Computed values

Calculations on tetragonal Cd2SnSiP4 [I-42m, tetragonal] with PBEsol yield a calculated band gap of 0.21 eV. With r2SCANh, we obtain for tetragonal Sr3BeN2O [P4/mmm, tetragonal] a volume of 17.1 Å³ per atom.